crystal  space group  functional  remark  energy of mixing from Ba2Ti2O5 and Eu2Ti2O5 in the P4/mmm structure [meV/atom]
BaEuTi2O5  #107  HSEsol  doubtful: it includes the strain energy of another functional's geometry  13.63
Ba3EuTi4O10  #139  HSEsol  doubtful: it includes the strain energy of another functional's geometry  8.038